DFT results

Q: What does r²SCAN give for an O atom (bonded to 2 In and 1 Zn at 1.97 to 2.07 Å) in amorphous InGaZnO4 of low density (5.53 g/cm³) (defect-free, quenched sample 6) (remark: such values missed their lab check; a learned potential made the glass)?
A: The ¹⁷O quadrupolar coupling constant C_Q is 4.80 MHz and the EFG asymmetry parameter η is 0.53.

Task: estimate the r2SCAN+rVV10 result for NH$_3$ adsorbed on α-cristobalite SiO$_2$(101) with 4.9 F per nm² (undissociated, 0.61 molecules/nm²) (remark: not checked against measurements).
Answer: adsorbate binding energy E$_b$ (more negative = stronger binding) -0.34 eV

Task: estimate the optB88-vdW//rev-vdW-DF2 result for SiHI3 adsorbed on Si-terminated CoSi2(111) (remark: the same calculation in rev-vdW-DF2 missed its lab check on binding energies).
Answer: harmonic-oscillator adsorption free energy at 10 Pa, 200 °C 0.55 eV, harmonic-oscillator adsorption free energy at 10 Pa, 300 °C 0.82 eV and harmonic-oscillator adsorption free energy at 10 Pa, 400 °C 1.09 eV

Q: What does CCSD(T)//ωB97X-D3(BJ) give for the gas-phase ion-pair formation e⁻ + TiOCl2 → TiOCl⁺ + Cl⁻ + e⁻ (remark: not checked against measurements; some of this molecule's thresholds have a large triples correction)?
A: The thermochemical threshold at 0 K is 9.08 eV.